Simulation summary

ScAl in Pm-3m, Ge migration by the vacancy mechanism, on Al's site, paired with a vacancy of Al; r2SCAN; net Bader charge of the Ge atom in the transition state: -1.90 e; Ge magnetic moment at the saddle point: 0 Bohr magnetons; relaxation volume at the saddle point: 7.0 Å3; nearest germanium-scandium distance at the transition state: 2.84 Å; nearest germanium-aluminum distance at the transition state: 3.40 Å
RhSi in Pnma, Ge on Si's site; r2SCAN; Ge Bader charge: 0.39 e; magnetic moment on the Ge atom: 0 Bohr magnetons; trace of the relaxation volume tensor: 2.6 Å3; nearest Ge–Rh separation: 2.46 Å; nearest Ge–Si separation: 2.68 Å
beta-silicon nitride in No. 176, Ge–Ge complex (Ge_Si–Ge_Si), charge -2, atom: Ge with 4 N at 1.78 to 1.88 Å, part of the defect; r2SCAN; ground-state q_Bader(Ge): 2.19 e
wurtzite AlN in P63mc, Ga on Al's site next to Ge on Al's site, charge +1, atom: Ge with 4 N at 1.87 to 1.88 Å, part of the defect; r2SCAN; ground-state q_Bader(Ge): 2.03 e
Ti2AlC in P63/mmc, Ge migration by the vacancy mechanism, on Al's site, paired with a vacancy of Al; r2SCAN; Q_Bader(Ge), lowest-energy state: -1.44 e; Ge magnetic moment in the lowest-energy configuration: 0 Bohr magnetons; ΔV_rel (ground state): -2.9 Å3; closest Ge-Ti contact in the lowest-energy structure: 2.81 Å; closest Ge-Al contact in the lowest-energy structure: 3.07 Å
monoclinic zirconia, Ge–N complex (Ge_Zr–N_O), charge +1, on the O site with 3 Zr at 2.05 to 2.16 Å, atom: Ge with 4 O at 1.79 to 1.98 Å and 1 N at 1.88 Å, part of the defect; r2SCAN; ground-state q_Bader(Ge): 2.38 e
rutile germanium dioxide in No. 136, Sb–vacancy complex (Sb_Ge–V_Ge), net charge -3 e; r2SCAN; Bader charge of one Ge atom 4.0 Å from the defect center: 2.58 e; mean Bader charge per atom for 2 Ge atoms lying 4.1 Å from the defect center: 2.57 e; Bader charge of one Ge atom 4.4 Å from the defect center: 2.57 e
dinickel silicide (Ni2Si) in No. 62, Ge_i diffusion, lattice constants ordered as b < a < c; r2SCAN; net Bader charge of the Ge atom in the transition state: -0.15 e; Ge magnetic moment at the saddle point: 0 Bohr magnetons; relaxation volume at the saddle point: 24.4 Å3; nearest germanium-nickel distance at the transition state: 2.17 Å; nearest germanium-silicon distance at the transition state: 2.25 Å
Ru(0001) with one hcp-bound O atom per four top-layer Ru atoms (2×2 periodicity), Ge atom (bonded to 4 Cl) of intact adsorbed GeCl4, surface coverage 0.99 nm⁻²; r2SCAN on r2SCAN+rVV10 geometries (remark: at best metastable, as a reacted form is lower); Bader atomic charge q(Ge) in the electronic ground state: 1.86 e; QTAIM charge of Ge in the presence of the core hole, including the hole's charge: 1.67 e; screening electrons gained by the adsorbate with the core hole (Bader count, which overstates charge transfer): 1.06
interstitially incorporated Ge in amorphous TiSi, optimized from starting points in the largest free-volume pockets, avg. over sites; r2SCAN (remark: a learned potential made the glass); QTAIM charge of Ge at the saddle point of the hop with the smallest migration barrier: -0.85 e; Bader atomic volume of Ge at the saddle point of the lowest-barrier jump: 19.1 Å3; magnetic moment of Ge at the saddle point of the lowest-barrier hop: 0 Bohr magnetons; minimum Ge–neighbour separation at the saddle point of the most facile hop: 2.39 Å
diamond-cubic Ge in Fd-3m, Al on Ge's site next to S on Ge's site, at the measured lattice, charge +1; r2SCAN; average Bader charge of 3 Ge atoms 3.1 Å from the defect center (lower-valued of 2 types at that distance): -0.49 e; average Bader charge of 3 Ge atoms 3.1 Å from the defect center (higher-valued of 2 types at that distance): 0.21 e; mean Bader charge per atom for 7 Ge atoms lying 4.2 Å from the defect center: 0.00 e; mean Bader charge per atom for 3 Ge atoms lying 5.0 Å from the defect center: 0.00 e
Ta4N3 in No. 139, interstitial Ge atom, vacancy-ordered rock-salt structure; r2SCAN; Ge Bader charge: -1.13 e; magnetic moment on the Ge atom: 0 Bohr magnetons; trace of the relaxation volume tensor: 15.5 Å3; nearest Ge–Ta separation: 2.38 Å; nearest Ge–N separation: 3.03 Å
zirconium carbide (ZrC) in No. 225, Ge diffusion via vacancies, on the Zr sublattice, in a pair with one Zr vacancy; r2SCAN; net Bader charge of the Ge atom in the transition state: 0.98 e; Ge magnetic moment at the saddle point: 0 Bohr magnetons; relaxation volume at the saddle point: 3.8 Å3; nearest germanium-carbon distance at the transition state: 2.02 Å
trinickel silicide (Ni3Si) in No. 221, Ge replacing Si; r2SCAN; Ge Bader charge: 0.25 e; magnetic moment on the Ge atom: 0.01 Bohr magnetons; trace of the relaxation volume tensor: 2.5 Å3; nearest Ge–Ni separation: 2.48 Å
molybdenum phosphide (MoP) in No. 187, Ge replacing Mo; r2SCAN; Ge Bader charge: 0.51 e; magnetic moment on the Ge atom: 0 Bohr magnetons; trace of the relaxation volume tensor: 7.2 Å3; nearest Ge–P separation: 2.53 Å; nearest Ge–Mo separation: 3.19 Å